formula & symmetry & theory & result \\
\hline
OsKBr$_6$ & C2/c & r2SCAN+rVV10 & hole mass (at 3° from a) 3.8 m_e; hole mass (along b) 5.8 m_e; hole mass (at 3° from the normal to the ab plane) 19 m_e \\
La2Mo2C3 & C2/m & DFT (r2SCAN) & resistivity times mean free path along worst axis 38.7 ×10⁻¹⁶ Ω m² \\
Ga$_5$Mn & I4/mcm & DFT (r2SCAN) & net magnetic moment 0.00 μB per atom \\
In$_5$Mg$_5$Sr$_2$ & Pmmm & DFT (r2SCAN) & volume 27.3 Å³ per atom \\
Be$_3$Cd$_4$Si$_3$O$_{12}$S & P$\bar{4}$3n & hybrid DFT (HSE06) & computed band gap 4.66 eV \\
In$_2$Pd$_2$Ba & C2/m & DFT (r2SCAN) & electrons per atom (filled shells, In 5p) 2.2; band centre from the Fermi level (filled shells, In 5p) -2.33 eV \\
Bi$_2$Ba$_6$NSe & P2$_1$/c & r2SCAN+rVV10 & formation energy -1.23 eV per atom \\
Ga$_4$Ag$_2$Ba$_3$ & C2/m & DFT (r2SCAN) & electrons per atom (filled shells, Ga 4p) 2.7; band centre from the Fermi level (filled shells, Ga 4p) -1.92 eV \\
PtNi$_8$B$_2$ & C2/m & DFT (r2SCAN) & plasma frequency 3.04 eV; rms Fermi velocity 2.17 ×10⁵ m/s; resistivity times mean free path 13.3 ×10⁻¹⁶ Ω m²; lowest plasma frequency 2.78 eV; highest plasma frequency 3.47 eV; resistivity times mean free path along best axis 10.8 ×10⁻¹⁶ Ω m² \\
UTe2Br & C2/m & r2SCAN+rVV10 & electrons per atom (filled shells, U 6d) 2.6; electrons per atom (filled shells, U 5f) 2.9; band centre from the Fermi level (filled shells, U 5f) -0.95 eV; electrons per atom (filled shells, Te 5s) 1.7; band centre from the Fermi level (filled shells, Te 5s) -10.67 eV; electrons per atom (filled shells, Te 5p) 4.1 \\
ZrMn6Fe6 & Cm & DFT (r2SCAN) & bulk modulus 114 GPa \\
Pt$_{14}$MnW & P4/mmm & DFT (r2SCAN) & largest spin moment within a sphere 4.07 μB \\